DFT results

* ZrCu6In6 (space group Immm, No. 71): r²SCAN Im ε_inter at ħω = 3 eV 22, Im ε_inter at ħω = 5 eV 6.8